Simulation summary

When a surface Ru atom (bonded to 9 Ru, and to O of the adsorbate; 1.2 Å below the adsorbate-free surface's top heavy atom) beside intact adsorbed acetic acid on Ru(0001), with a quarter layer of O in hcp hollows (2×2) (coverage 0.99 per nm²) is calculated with PBEsol ΔSCF on r2SCAN+rVV10 geometries, the Ru 3d5/2 core-electron binding energy (CEBE) from E_F on a scale anchored to one measured line is 279.80 eV and the ΔE_B(Ru 3d5/2) relative to the substrate line is -0.20 eV.